DFT results

| Crystal | Space group | Case | expt. | Functional | Remark | Result |
|---|---|---|---|---|---|---|
| GaZrF₇ | P2₁, monoclinic | - | - | r²SCAN | - | bulk modulus 70 GPa |
| ordered GeTe₀.₅S₁.₅ | I4̄, tetragonal | - | - | r²SCAN | - | calculated least direct gap 1.58 eV |
| KCa₁₁Sb₆ | I4/mmm, tetragonal | - | - | HSE06 | - | calculated least direct gap 0.47 eV |
| SmEr₃S₆ (101̄) surface | P2₁/m, monoclinic | - | - | r²SCAN | - | surface energy 0.80 J/m² |
| ordered Mg₀.₅Hg₀.₂₅Zn₀.₂₅S | I4̄2m, tetragonal | - | - | the study of doping limits (r2SCAN, against HSE06's band edges) | - | p-type doping limit above the valence-band top 0.39 eV; n-type doping limit below the conduction-band bottom 0.07 eV |
| HfCoSn | F4̄3m, cubic | - | - | r²SCAN | - | formation energy -0.35 eV per atom |
| Y₂NiSb₂ | I4̄2d, tetragonal | - | - | r2SCAN+rVV10 | - | net magnetic moment 0.00 μB per atom |
| BaCdTe₂ | I4/mcm, tetragonal | - | - | G0W0 with spin-orbit coupling | - | calculated band gap 1.88 eV |
| Ba2In2Se5 | Pna21 | (101) surface | - | r2SCAN+rVV10 | perhaps lowered by a distortion | surface energy 0.51 J/m² |
| CdSiP₂ | Pna2₁, orthorhombic | - | CdSiP2 (I-42d): formation enthalpy = -108.8 kJ/mol, or -0.2819 eV/atom | r²SCAN | - | formation energy -0.29 eV per atom |
| EuMgHg₁₀Se₄S₈ | P1, triclinic | - | - | HSE06 | - | calculated band gap 0.33 eV |
| ordered Mg₁.₅Cd₀.₅RhCuSb₂ (100) surface | Pm, monoclinic | - | - | the study of adsorption in HSE06+D4 (starting from r2SCAN+rVV10's structures) | - | adsorption energy of H by HSE06+D4 -0.33 eV |
| Mg₃₁Pd₂Zr₁₅O₆₄ | Pm, monoclinic | - | - | HSE06 | - | calculated band gap 2.34 eV |
| Ca7Mn8Si17O48 | P1 | (011) surface | - | r2SCAN+U | perhaps lowered by a distortion | surface energy 1.07 J/m² |
| PtCu₃Be₄ | Im3̄m, cubic | - | - | r²SCAN | - | net magnetic moment 0.00 μB per atom |
| BaSb₂Te₄ (130) surface | Cmcm, orthorhombic | - | - | r2SCAN+rVV10 | - | surface energy 0.34 J/m² |
| Hf₆O₁₁F₂ | P1̄, triclinic | - | - | r²SCAN | - | shear modulus 81 GPa; Young's modulus 201 GPa |
| TaCoAl | Imma, orthorhombic | - | - | r²SCAN | - | formation energy -0.37 eV per atom |
| Mg₄In₂N | I4₁/amd, tetragonal | - | - | revTPSS | - | volume 18.1 Å³ per atom |
| LiAl₃ (112) surface | I4/mmm, tetragonal | - | - | r²SCAN | - | surface energy 0.70 J/m² |
| wurtzite BeTe | - | - | BeTe (zinc blende, F-43m): band gap = 2.8 eV (300 K, indirect, optical reflection), smallest direct gap = 4.1 eV (300 K, optical reflection) | QSGW with the vertex | - | band gap by QSGW with the vertex 3.41 eV; least direct gap by QSGW with the vertex 4.07 eV |
| AuGaO₂ | R3̄m, rhombohedral | - | - | r²SCAN | - | bulk modulus 179 GPa |
| Sc₂TaW₅Re | I4mm, tetragonal | - | - | r²SCAN | - | shear modulus 97 GPa; Young's modulus 243 GPa |
| marcasite-type RuAs₂ | - | - | density = 8.364 g/cm³ (loellingite, 298 K) | r²SCAN | - | density 8.24 g/cm³; energy above competing phases -139 meV/atom; cohesive energy 4.46 eV/atom |